DFT results

When trigonal KLuSe2 (space group P-3m1, No. 164) (-1% biaxial strain in the (10-10) plane) is calculated with r2SCAN+D3(BJ)-ATM+SOC, the energy relative to the unstrained structure is 1.592 meV atom⁻¹ and the average in-plane stress (σxx + σyy)/2 (tensile > 0) is -0.935 GPa.

When monoclinic Ba2Cu2Cd2S5 (space group C2/m, No. 12) (+1% uniaxial strain along [001]) is calculated with r2SCAN+rVV10, the energy relative to the unstrained structure is 0.468 meV atom⁻¹ and the uniaxial stress (tension positive) is 0.648 GPa.

We ran PET-OMAD-S (machine-learned potential) on rhombohedral Hg4Zn3Se2Te5 (space group R3m, No. 160) (+0.8% biaxial strain in the (11-20) plane) and found that its energy relative to the unstrained structure is 0.933 meV atom⁻¹ and its average in-plane stress (σxx + σyy)/2 (tensile > 0) is 0.611 GPa.

When MgCd2S3 (space group P-3m1) (-1% biaxial strain in the (0001) plane) is calculated with r2SCAN+D4, the energy relative to the unstrained structure is 2.089 meV atom⁻¹ and the average in-plane stress (σxx + σyy)/2 (tensile > 0) is -1.577 GPa.

We ran rigid-ion Morse (force field) on rhombohedral NiZrO3 (space group R-3, No. 148) (+0.5% biaxial strain in the (10-10) plane) and found that its energy relative to the unstrained structure is 0.495 meV atom⁻¹ and its average in-plane stress (σxx + σyy)/2 (tensile > 0) is 1.341 GPa.

When trigonal SrCa2As2 (space group P-3m1, No. 164) (-1.2% biaxial strain in the (0001) plane) is calculated with DFT-PBEsol, the energy relative to the unstrained structure is 1.921 meV atom⁻¹ and the average in-plane stress (σxx + σyy)/2 (tensile > 0) is -0.860 GPa.

When monoclinic InGa2Te2Se (space group Cm, No. 8) (+3% biaxial strain in the (001) plane) is calculated with r2SCAN+D3(BJ), the energy relative to the unstrained structure is 8.404 meV atom⁻¹ and the average in-plane stress (σxx + σyy)/2 (tensile > 0) is 1.362 GPa.

We ran DFT-PBEsol on trigonal Sc2AlN3 (space group P-3m1, No. 164) (+2.4% biaxial strain in the (0001) plane) and found that its energy relative to the unstrained structure is 18.58 meV atom⁻¹ and its average in-plane stress (σxx + σyy)/2 (tensile > 0) is 11.78 GPa.

When monoclinic Ag2CdGeSe2Te2 (space group C2, No. 5) (+1% uniaxial strain along [010]) is calculated with BLYP, the energy relative to the unstrained structure is 0.206 meV atom⁻¹ and the uniaxial stress (tension positive) is 0.216 GPa.

When AgHSe (space group Aem2) (+3% biaxial strain in the (100) plane, other dimensions held) is calculated with r2SCAN+rVV10, the energy relative to the unstrained structure is 4.018 meV atom⁻¹ and the average in-plane stress (σxx + σyy)/2 (tensile > 0) is 0.968 GPa.

We ran PET-OMAD-S+D3(BJ) (machine-learned potential) on monoclinic SnGeSe4 (space group C2/m, No. 12) (-1.5% biaxial strain in the (100) plane) and found that its energy relative to the unstrained structure is 3.119 meV atom⁻¹ and its average in-plane stress (σxx + σyy)/2 (tensile > 0) is -1.575 GPa.

When 2-MnP4 (space group P-1, No. 2) (-1% biaxial strain in the (010) plane) is calculated with MACE-MPA-0+D3(BJ) (machine-learned potential), the energy relative to the unstrained structure is 3.455 meV atom⁻¹ and the average in-plane stress (σxx + σyy)/2 (tensile > 0) is -3.985 GPa.

We ran DFT-r2SCAN on bixbyite In2O3 (space group Ia-3, No. 206) (+2.4% biaxial strain in the (001) plane) and found that its energy relative to the unstrained structure is 11.42 meV atom⁻¹ and its average in-plane stress (σxx + σyy)/2 (tensile > 0) is 5.699 GPa.

When Ca3PBr3 (space group Pm-3m) (-1.5% uniaxial strain along [001]) is calculated with DFT (LDA), the energy relative to the unstrained structure is 2.113 meV atom⁻¹ and the uniaxial stress (tension positive) is -1.745 GPa.

When N (space group C2/c) (+2% uniaxial strain along [001], other dimensions held) is calculated with rev-vdW-DF2, the energy relative to the unstrained structure is -0.207 meV atom⁻¹ and the uniaxial stress (tension positive) is 0.153 GPa.

We ran PET-OMat-S (machine-learned potential) on trigonal VWCN (space group P3m1, No. 156) (+1.6% uniaxial strain along [11-20], other dimensions held) and found that its energy relative to the unstrained structure is 4.792 meV atom⁻¹ and its uniaxial stress (tension positive) is 9.783 GPa.